r2SCAN gives tetragonal Pd2PtRh (P4/mmm, no. 123) a states at Fermi level with spin-orbit coupling of 1.42 per eV per atom.